Calculations on strontium scandium tantalum oxide (Sr₂ScTaO₆) (P4/mmm, #123) with LDA yield an average electron effective mass of 0.55 m₀.
Calculations on ScBi2SbSe2Te4 (Pm) with mBJ yield an average electron effective mass of 0.32 m₀.
Calculations on IrAsTe (Pca2₁, #29) with optB88-vdW yield an average electron effective mass of 0.77 m₀.
Calculations on Sc2InY2N5 (C2/m) with HISS yield an average electron effective mass of 0.37 m₀.
Calculations on In3Ga2P2Sb3 (C2) with LMBJ yield an average electron effective mass of 0.06 m₀.
Calculations on ZnSiSe₃ (R3̄, #148) with r2SCAN+D3(BJ) (remark: doubtful) yield an average electron effective mass of 0.12 m₀.
Calculations on Ce₂N₂Te (P3̄m1, #164) with r2SCAN yield an average electron effective mass of 2.31 m₀.
Calculations on MgBi2Te4 (R-3m) with TASK yield an average electron effective mass of 0.21 m₀.
Calculations on yttrium selenide (Y₂Se₃) (R3̄c, #167) with PBEsol yield an average electron effective mass of 0.82 m₀.
With N12, we obtain for AgMgAsO₄ (Cmcm, #63) an average electron effective mass of 0.35 m₀.
With PBEsol+SOC, we obtain for francium rubidium hydride (Fr₂RbH₃) (I4/mmm, #139) an average electron effective mass of 0.42 m₀.
With HSEsol, we obtain for Ge₇Si₃ (R3m, #160) an average electron effective mass of 0.24 m₀.
With PBEsol, we obtain for yttrium scandium gallium nitride (Y₂ScGaN₄) (R3m, #160) an average electron effective mass of 0.29 m₀.
Calculations on francium yttrium selenide (FrYSe₂) (R3̄m, #166) with r2SCAN+D3(BJ)-ATM yield an average electron effective mass of 0.46 m₀.
Calculations on In₆P₃As₂Sb (Pmm2, #25) with EV93 yield an average electron effective mass of 0.04 m₀.
Calculations on RbAsH₂ (Imm2, #44) with PBEsol yield an average electron effective mass of 0.28 m₀.
Calculations on magnesium zinc mercury telluride (MgZn₂Hg₂Te₅) (Imm2, #44) with TM yield an average electron effective mass of 0.07 m₀.
With WC, we obtain for Ba2AgN (R3m) an average electron effective mass of 0.23 m₀.
With LDA, we obtain for Ag₂Ca₂SeTeF₂ (P4mm, #99) an average electron effective mass of 0.19 m₀.
With MS-PBEl, we obtain for Mg₄P₂O (I4/mmm, #139) an average electron effective mass of 0.32 m₀.
Calculations on sodium bismuth sulfide (Na₃BiS₄) (I4̄2m, #121) with HSE06 yield an average electron effective mass of 0.63 m₀.
Calculations on BiSb3S4Te2 (Cm) with rVV10 yield an average electron effective mass of 0.74 m₀.
Calculations on magnesium mercury oxide (Mg₃HgO₄) (P3m1, #156) with r2SCAN yield an average electron effective mass of 0.32 m₀.
With r2SCAN, we obtain for scandium indium gallium nitride (ScIn₂Ga₂N₅) (R3m, #160) an average electron effective mass of 0.17 m₀.